Simulation summary

amorphous In-Ga mixed oxide with a molar In-to-Ga ratio of 1:1, O atom (bonded to 1 In and 2 Ga at 1.81 to 2.14 Å), defect-free, quenched sample 5 by LAK on r2SCAN geometries (remark: such values missed their lab check; a learned potential made the glass) → quadrupole coupling C_Q of ¹⁷O 4.60 MHz
amorphous Ga-Zn oxide (Ga:Zn = 2:1), O atom (bonded to 2 Ga and 1 Zn at 1.83 to 1.95 Å), defect-free, quenched sample 4 by LAK on r2SCAN geometries (remark: such values missed their lab check; a learned potential made the glass) → quadrupole coupling C_Q of ¹⁷O 5.76 MHz
amorphous In-Ga oxide (In:Ga = 1:5), O atom (bonded to 3 Ga; 2.86 Å from the defect) at an O vacancy (charge +2; the missing O was bonded to 1 In and 2 Ga; nearest metals In at 2.3 Å, Ga at 2.5 Å, Ga at 2.9 Å, Ga at 3.1 Å and Ga at 3.3 Å) by LAK on r2SCAN geometries (remark: such values missed their lab check; a learned potential made the glass; includes a lasting rearrangement of the glass) → quadrupole coupling C_Q of ¹⁷O 3.73 MHz
amorphous In-Ga-Zn oxide (In:Ga:Zn = 1:4:1), O atom (bonded to 3 Ga; 3.46 Å from the defect) at an O vacancy holding two H (charge +2; as one H on metal and a hydroxyl; the missing O was bonded to 2 Ga and 1 Zn; nearest metals Ga at 1.8 Å, Ga at 1.9 Å, Zn at 2.6 Å, Ga at 2.9 Å and Ga at 3.7 Å) by DFT (r2SCAN) (remark: such values missed their lab check; a learned potential made the glass) → quadrupole coupling C_Q of ¹⁷O 6.02 MHz, field-gradient asymmetry η 0.38